Simulation summary

ScAgAu [I4mm] by DFT (PBEsol) → bulk modulus 121 GPa
La₂AsTe [R3̄m] by DFT (PBEsol) → bulk modulus 66 GPa
Al₄C₂SSe [I4̄] by DFT (r2SCAN) → bulk modulus 116 GPa
CdInAsS [R3m] by DFT (r2SCAN) → bulk modulus 58 GPa
RhPdAs [F4̄3m] by AM05 → bulk modulus 190 GPa
TaWIr6 [P4/mmm] by PET-OMat-S (machine-learned potential) → bulk modulus 316 GPa
B₅N₃PAs [Imm2] by SG4 → bulk modulus 254 GPa
Ti₃TaNb₂Mn₃Ru₃ [Cmm2] by DFT (PBEsol) → bulk modulus 236 GPa
YRu [P6₃/mmc] by DFT (PBEsol) → bulk modulus 109 GPa
InGa₄PSb₄ [I4̄] by PET-MAD-S 1.6 (machine-learned potential) → bulk modulus 50 GPa
Rb2PdH6 [Fm-3m] by DFT (LDA) → bulk modulus 18 GPa
Y₂SiTe [I4₁/amd] by MACE-MPA-0 (machine-learned potential) → bulk modulus 58 GPa
CsSc₂F₇ [Cmmm] by SevenNet-0 (machine-learned potential) → bulk modulus 73 GPa
Ti2NiAl9 [P-1] by DFT (r2SCAN) → bulk modulus 108 GPa
ordered K₀.₅Na₁.₅Te [P4̄m2] by PET-OMat-S (machine-learned potential) → bulk modulus 18 GPa
Sc₄BiSb₃S₄ [I4mm] by PET-OMat-S (machine-learned potential) → bulk modulus 58 GPa